First-principles data

r2SCAN meta-GGA gives Mg4Pd2AgAu in R-3m a volume-normalized absorption cross section of a small nanosphere in water (400–700 nm) of 25 μm²/μm³ and a volume-normalized absorption cross section of a small nanosphere in water (700–1350 nm) of 1.3 μm²/μm³.